DFT results

Calculations on a neutral Ag-on-Cu antisite defect (Ag_Cu) (site 2 of 2) in AgCu₂I₄ [I-4, tetragonal] (35 atoms per supercell) with BLYP yield a near-Fermi-level density of states (DOS, window half-width ≈ 0.4 eV) of 0.750 states/eV per atom.

Calculations on In-site Ag (Ag_In) in ZrZnInAl [Pmmm, orthorhombic] (1/8 substitution) with PBEsol yield a near-Fermi-level density of states (DOS, window half-width ≈ 0.4 eV) of 0.286 states/eV per atom.

Calculations on Sc substituting for Y in Mg2YAu [F-43m] (1 in 8) with HSE06 yield a near-Fermi-level density of states (DOS, window half-width ≈ 0.4 eV) of 0.394 states/eV per atom.

Calculations on Au₄In₃Sb [Pmm2, orthorhombic] with WC yield a near-Fermi-level density of states (DOS, window half-width ≈ 0.4 eV) of 0.357 states/eV per atom.

With r2SCAN, we obtain for Sr3CaPd4Ag4 [Pmm2] a near-Fermi-level density of states (DOS, window half-width ≈ 0.4 eV) of 0.328 states/eV per atom, a polycrystalline shear modulus in the Voigt-Reuss-Hill approximation of 27.62 GPa, a polycrystalline Young's modulus (Hill) of 73.59 GPa, an alloy formation enthalpy from the Imma parent compounds CaPdAg and SrPdAg of 1.599 meV per atom, a Poisson's ratio from the Hill-averaged bulk and shear moduli of 0.332 and a longitudinal sound velocity vl (polycrystalline) of 3.825 km s⁻¹.

With PBEsol, we obtain for Ru₃Pt₃Ag₄Cu₄ [P-1, triclinic] a near-Fermi-level density of states (DOS, window half-width ≈ 0.4 eV) of 0.754 states/eV per atom and an alloy formation enthalpy from the C2/m parent compounds Pt₃Ag₂Cu₂ and Ru₃Ag₂Cu₂ of 7.144 meV per atom.

Calculations on a neutral missing Fe atom (v_Fe) (site 1 of 2) in hexagonal BaFeO₃ (30 atoms per supercell) with PBEsol yield a near-Fermi-level density of states (DOS, window half-width ≈ 0.4 eV) of 0.372 states/eV per atom, a spin polarization around the Fermi energy of 29.23 %, a net magnetic moment of the simulation cell (spin only) of 13.7 Bohr magnetons and a largest atomic spin magnetic moment of 2.031 Bohr magnetons.

With HSE03, we obtain for Ge-site Bi (Bi_Ge) in Zr₃Ti₃Ge₂Si [P31m, trigonal] (1/12 substitution) a near-Fermi-level density of states (DOS, window half-width ≈ 0.4 eV) of 0.492 states/eV per atom.

With MVS, we obtain for CrRu₂Zn [P4/mmm, tetragonal] a near-Fermi-level density of states (DOS, window half-width ≈ 0.4 eV) of 0.907 states/eV per atom.

With PBEsol, we obtain for Ni-site Al (Al_Ni) (site 3 of 4) in Fe₂CoNi₄ [R3m, rhombohedral] (6.25% Al-doped) a near-Fermi-level density of states (DOS, window half-width ≈ 0.4 eV) of 1.191 states/eV per atom, a spin polarization around the Fermi energy of -38.93 %, a net magnetic moment of the simulation cell (spin only) of 33.83 Bohr magnetons and a largest atomic spin magnetic moment of 2.420 Bohr magnetons.

With vdW-DF2, we obtain for Ba-site Ca (Ca_Ba) in BaZnGa [P6₃/mmc, hexagonal] (1/8 substitution) a near-Fermi-level density of states (DOS, window half-width ≈ 0.4 eV) of 0.829 states/eV per atom.

With r2SCAN, we obtain for a neutral missing Sn atom (v_Sn) in Ba₃Pt₇Sn₂ [C2/m, monoclinic] (36 atoms per supercell) a near-Fermi-level density of states (DOS, window half-width ≈ 0.4 eV) of 0.412 states/eV per atom.

Calculations on NiZnAs [F-43m, cubic] with HISS yield a near-Fermi-level density of states (DOS, window half-width ≈ 0.4 eV) of 0.317 states/eV per atom.

Calculations on CaRh₃GaGe [P-6m2, hexagonal] with BLYP yield a near-Fermi-level density of states (DOS, window half-width ≈ 0.4 eV) of 0.473 states/eV per atom.

Calculations on Ti-site Sn (Sn_Ti) in perovskite LaTiO₃ [Pnma, orthorhombic] (1/8 substitution) with r2SCAN+D3(BJ) (remark: doubtful: the cells may be in different spin or electronic states, so their differences needn't come from the stated change) yield a near-Fermi-level density of states (DOS, window half-width ≈ 0.4 eV) of 0.501 states/eV per atom.

Calculations on Pt-site Au (Au_Pt) in HfPtNi₄ [F-43m, cubic] (1/4 substitution) with HISS yield a near-Fermi-level density of states (DOS, window half-width ≈ 0.4 eV) of 0.502 states/eV per atom.

With r2SCAN, we obtain for Sc-site La (La_Sc) in ScNiZn₄ [Pmma, orthorhombic] (1/4 substitution) a near-Fermi-level density of states (DOS, window half-width ≈ 0.4 eV) of 0.480 states/eV per atom.

Calculations on ZrTiPd₂Cu₂In₂ [P-4m2, tetragonal] with HSE06 yield a near-Fermi-level density of states (DOS, window half-width ≈ 0.4 eV) of 0.339 states/eV per atom.

Calculations on Pd₂InF₈ [C2/m, monoclinic] with r2SCAN yield a near-Fermi-level density of states (DOS, window half-width ≈ 0.4 eV) of 0.221 states/eV per atom.

With PBEsol, we obtain for Al-site Ag (Ag_Al) (next to 3 C) in Al₈C₃N₄ [R-3m, rhombohedral] (1/24 substitution) a near-Fermi-level density of states (DOS, window half-width ≈ 0.4 eV) of 0.115 states/eV per atom.

Calculations on a neutral missing O atom (v_O) (site 2 of 2) in Sr₃RuO₆ [R-3, rhombohedral] (40 atoms per supercell) with AM05 yield a near-Fermi-level density of states (DOS, window half-width ≈ 0.4 eV) of 0.364 states/eV per atom, a spin polarization around the Fermi energy of 84.91 %, a net magnetic moment of the simulation cell (spin only) of 10 Bohr magnetons and a largest atomic spin magnetic moment of 1.649 Bohr magnetons.

Calculations on MnCuSn₂S₆ [Pm, monoclinic] with vdW-DF yield a near-Fermi-level density of states (DOS, window half-width ≈ 0.4 eV) of 0.278 states/eV per atom, a spin polarization around the Fermi energy of 14.74 % and a largest atomic spin magnetic moment of 3.923 Bohr magnetons.

Calculations on Pd-site Au (Au_Pd) in PdGa₅ [I4/mcm, tetragonal] (1/4 substitution) with r2SCAN (remark: doubtful) yield a near-Fermi-level density of states (DOS, window half-width ≈ 0.4 eV) of 0.211 states/eV per atom.

With r2SCAN, we obtain for Ti₁₀Ge₃Si₃ [Amm2, orthorhombic] a near-Fermi-level density of states (DOS, window half-width ≈ 0.4 eV) of 0.651 states/eV per atom.